First-principles data

tetragonal C₂Hf₂NZr [I4mm] by r2SCAN meta-GGA -> 300 K lattice-scattering resistivity in the basal plane 14.01 μΩ cm, ρph(300 K) along c 14.31 μΩ cm, λe-ph 0.407, electron MFP at 300 K 10.72 nm
rhombohedral HgMg₆Se₃Te₄ [R3m] by PET-MAD-S 1.6 (machine-learned potential) -> V/N 30.8 Å^3/atom
monoclinic BaN₂S₂Sr₄ [C2/m] by r2SCAN meta-GGA -> a 13.95 Å, lattice parameter b 5.034 Å, theoretical density 4.093 g cm⁻³, average nearest-neighbor distance 2.666 Å, conventional-cell β 125.2 deg
rhombohedral AsCdSbSn [R3m], +1.5% strain applied along the [0001] axis by HSE12 -> strain energy 1.496 meV per atom, stress along the uniaxial loading direction (positive for tension) 0.993 GPa
monoclinic Au₃Br₆CsNa₂ [C2/m] by MS-B86bl (remark: doubtful) -> hole conductivity effective mass (directional harmonic mean) 2.530 m_0
SrCdCu4O6 [Pmm2] by MACE-MPA-0 (machine-learned potential) -> lowest zone-center optical phonon frequency (negative if imaginary) 48.40 cm⁻¹
rhombohedral LiPSr [R3̄m] by PET-OMat-S (machine-learned potential) (remark: without LO-TO splitting) -> top zone-centre optical mode 413 cm⁻¹
full-Heusler AlFe₂Nb [Fm3̄m], +1% equibiaxial strain in (110) by HSE06 hybrid DFT -> V/N 12.7 Å^3/atom
RuCo2Ag [P3m1], at 3 GPa by r2SCAN meta-GGA -> net spin moment 0.85 Bohr magnetons per atom
tetragonal ordered Ga₀.₅Al₀.₅N [P4/mmm] by HSE06 hybrid DFT -> V/N 8.8 Å^3/atom
MgV2O6 [C2/m], -1.6% biaxial strain in the (010) plane by TM -> calculated smallest valence-to-conduction band gap at the same k-point 2.958 eV
trigonal Hf₃Se₅Te₃Ti [P3m1], under 2 GPa by rVV10 (remark: without LO-TO splitting) -> top zone-centre optical mode 268 cm⁻¹
orthorhombic NbTi₃ [Cmcm] by HSE06 hybrid DFT (remark: doubtful: it includes the strain energy of another functional's geometry) -> formation energy from the elements 0.06 eV atom⁻¹
trigonal Ge₂S₄Se₆Sn₃ [P3m1] by r2SCAN+D3(BJ) (remark: doubtful: the gap is so narrow that the bands may be inverted) -> average electron effective mass 0.53 m_0
tetragonal BaCuSn₃ [I4mm] by r2SCAN+SOC -> formation energy from the elements -0.42 eV atom⁻¹
monoclinic AlAs₂Ga₂InSb₂ [Cm] by DFT (PBEsol) -> lowest zone-center optical phonon frequency (negative if imaginary) 43.28 cm⁻¹
cubic Ba₂HfO₆Sc [Fm3̄m] by PET-OMAD-S (machine-learned potential) -> polycrystalline longitudinal sound velocity 5.923 km s⁻¹, transverse elastic wave velocity in the polycrystal 3.354 km s⁻¹, Debye temperature from elastic constants 457.1 K
monoclinic O₈Sc₃Y [Cm] by HSE06+BSE -> binding energy of the first direct exciton 1.121 eV, lowest dipole-allowed exciton energy 4.324 eV, index of refraction n at a wavelength of 589 nm accounting for electron-hole attraction 2.128
Hf2Si3C4Ge [R3m], at 6 GPa by DFT (PBEsol) -> electronic density of states near the Fermi level (within about 0.2 eV) 0.338 states/eV per atom
tetragonal AlCuW [P4/nmm] by DFT (PBEsol) -> V/N 14.0 Å^3/atom
tetragonal GeSiSrZn₂ [I4mm] by HSE06 hybrid DFT (remark: doubtful: it includes the strain energy of another functional's geometry) -> formation energy from the elements -0.35 eV atom⁻¹
tetragonal Al₂NbW₅ [P4̄m2] by DFT (PBEsol) -> formation energy from the elements -0.12 eV atom⁻¹
MgTaAu2 [I4/mmm], on the lattice of MgTaIr2 by HISS -> electronic density of states near the Fermi level (within about 0.2 eV) 0.347 states/eV per atom, average electron speed at the Fermi level 7.075 10⁵ m/s
rhombohedral AlGeTe₂ [R3̄m] by SCAN -> calculated band gap Eg 0.00 eV
trigonal Mg₃Mn₃Se₄Te₂ [P3m1], +3% equibiaxial strain in (0001) by HSE06 hybrid DFT (remark: not the ground state) -> V/N 29.5 Å^3/atom
trigonal Au₂MgSrZn₂ [P3̄m1] by OFR2 -> V/N 20.5 Å^3/atom
CsCaInBr2Cl4 [C2] by r2SCAN meta-GGA (remark: doubtful) -> hole conductivity effective mass (directional harmonic mean) 7.992 m_0
AgHg2InSe3S [Cm] by r2SCAN+rVV10 -> calculated band gap Eg 0.00 eV
tetragonal ordered Mg₀.₄Zn₀.₆Se [I4/mmm] by DFT (PBEsol) -> formation energy from the elements -0.74 eV atom⁻¹
rhombohedral Pb₃Se₃SnTe [R3m] by DFT-LDA -> calculated smallest valence-to-conduction band gap at the same k-point 0.599 eV
rhombohedral Ge₄SSeTe₂ [R3m], under 3 GPa by r2SCAN meta-GGA -> lowest zone-center optical phonon frequency (negative if imaginary) 50.32 cm⁻¹
trigonal Pt₂Ru [P3̄m1] by optB88-vdW -> V/N 15.1 Å^3/atom